Simulation summary

Within RPBE//rev-vdW-DF2, the formation of AlCl2* and Cl* from AlCl3* on the Al/Sc-terminated Al3Sc(111) slab with Br preadsorbed at an areal density of 7.7 nm⁻² (supercell area of 1.16 nm²) (remark: the saddle has no imaginary mode on a rigid slab; it binds differently on the clean surface) is found to have a transition-state destabilization relative to the clean surface, both energies referenced to the gas (positive = less stable) of 3.13 eV. Al replacing La in hexagonal La2O3 (charge -1, spin 1/2, about Cs symmetry, nucleus: La with 7 O at 2.35 to 2.70 Å, 8.62 Å from the atom with the most spin) was studied in PBEsol on HSE06 geometries (remark: hardly checked against measurements for such a metal; the cell is far too small for this state; the orbital term is left out, and may be large; the isotropic part lacks core polarization), where its isotropic HFCC for lanthanum-139 equals 15.0 MHz and its anisotropic HF constant b of ¹³⁹La (defined by A∥ = a + 2b) equals -0.30 MHz. Within r2SCAN on r2SCAN+rVV10 geometries, the reaction Si-O + H2 → Si-H + H-O of one molecule with one Si-O bond in La2Si2O7 in the amorphous state (for one 1.63 Å Si–O bond chosen for a low-energy transition state, attacked Si bonded to 4 O, leaving O bonded to 1 Si and 2 La at 99° and 124° to that bond) (remark: the same calculation in r2SCAN+rVV10 missed its lab check on reaction energies; a learned potential made the glass; other bonds change too; the search is unsure in glasses with a metal; includes a lasting rearrangement of the glass) is found to have a reaction energy ΔE referenced to the isolated molecule and the bare glass, negative if favorable of 0.66 eV. A Ga atom (bonded to 4 O; 3.04 Å from the defect) at an O vacancy (charge +2; the missing O was bonded to 1 In, 2 Ga and 1 Zn; nearest metals In at 2.3 Å, Ga at 2.3 Å, Ga at 2.4 Å, Zn at 2.9 Å and Ga at 3.0 Å) in amorphous In-Ga-Zn-O (In:Ga:Zn = 3:2:1) was studied in r²SCAN (remark: such values missed their lab check; a learned potential made the glass), where its ⁷¹Ga quadrupolar coupling constant C_Q equals 8.9 MHz and its η_Q equals 0.50. Si(OSiH3)(OH)2-OSiH3 (SiO2 cluster model) + H2O at TS1 of aqueous Si-O bond cleavage (6 further explicit waters, in pure water, associative path; at this point: Si-O forms and H transfer) was studied in B3LYP-D4/C-PCM, where its distance between the central Si and the leaving O equals 1.741 angstrom, its magnitude of the imaginary frequency ν‡ equals 520 1/cm, its d(Si–O) of the forming bond equals 1.871 angstrom and its ∠(incoming group···central atom–leaving group) equals 177 deg. An O atom (bonded to 2 Ga and 1 Zn; 3.82 Å from the defect) at an O vacancy with two H 3.4 and 5.8 Å away (charge +2; as one H on metal and a hydroxyl; the missing O was bonded to 2 Ga and 1 Zn; the metals nearest to the vacant site are Ga at 1.7 Å, Ga at 2.0 Å, Zn at 2.2 Å, Ga at 3.3 Å and Zn at 3.4 Å) in amorphous Ga-Zn mixed oxide with a molar Ga-to-Zn ratio of 2:1 was studied in r²SCAN (remark: such values missed their lab check; a learned potential made the glass; includes a lasting rearrangement of the glass), where its oxygen-17 quadrupolar coupling C_Q equals 5.37 MHz and its η_Q equals 0.34. Within optB86b-vdW on r2SCAN geometries, vacancy-assisted Pd migration in hexagonal AlCV2 in P63/mmc, #194 (substituting for Al, as a complex with a vacant Al site) (remark: the same calculation in r2SCAN missed its lab check; diffusion in real samples may be far faster) is found to have an activation energy for diffusion including the vacancy formation energy relative to bulk aluminum of 3.81 eV. gaseous La(OAc)3 (name: tris(acetato)lanthanum) was studied in binary-encounter-Bethe (BEB) theory on Hartree-Fock orbitals with an ωB97M-V threshold (remark: not checked against measurements), where its peak electron-impact TICS equals 25.3 Å² and its electron impact energy at maximum σ_ion equals 90 eV. Within r²SCAN, an O atom (bonded to 2 In and 2 Zn; 3.05 Å from the defect) at an O vacancy holding two H (charge +2; as one H on metal and a hydroxyl; the missing O was bonded to 1 In, 1 Ga and 2 Zn; nearest metals Zn at 2.0 Å, Zn at 2.0 Å, In at 2.2 Å, Ga at 2.4 Å and Zn at 3.4 Å) in amorphous In-Ga-Zn-O (In:Ga:Zn = 1:1:2) (remark: not checked against measurements; a learned potential made the glass; without the cell's charged background, about 0.2 eV higher per unit of positive charge; with the core hole its sign may differ) is found to have an initial-state O 1s core-level binding energy shift relative to the O average in the defect-free film of 0.27 eV and an initial-state chemical shift of the O 1s XPS binding energy from the same atom's defect-free value of 0.14 eV. An N atom (bonded to 2 C and Zr, and to Si of the surface; one of 3 alike) of intact adsorbed Zr(NMe2)4 on bare β-Si3N4(0001) (coverage 0.67 per nm²) was studied in r2SCAN+rVV10 (remark: the surface is metastable, as it has a lower form; partly dissociated, with a bond stretched by over 18%), where its N–C bond length equals 1.49 angstrom, its N–Zr bond length equals 2.50 angstrom, its N–Si(surf) bond length equals 1.80 angstrom and its z − z(top heavy atom of the adsorbate-free surface) equals 1.4 angstrom. Within ωB97M-V//ωB97X-D3(BJ), the reactant complex of the gas-phase protolysis MnCp2 + CH3C(O)OH → Mn(CH3C(O)O)Cp + CpH (sextet) (remark: not checked against measurements; a ground state's spin is unsure) is found to have a ΔH(298 K) relative to separated reactants of -30.2 kJ/mol. one Mg adatom at the triangular-microfaceted B step of the Hf(0001) surface was studied in transition-state theory on PBEsol (remark: the same calculation in r2SCAN+rVV10 missed its lab check on barriers), where its single-path rate of adatom descent at the step via the hopping mechanism at 25 °C equals 0.91 s⁻¹, its single-path rate of adatom descent at the step via the hopping mechanism at 100 °C equals 300 s⁻¹, its single-path rate of adatom descent at the step via the hopping mechanism at 250 °C equals 230000 s⁻¹ and its single-path rate of adatom descent at the step via the hopping mechanism at 400 °C equals 9e+06 s⁻¹.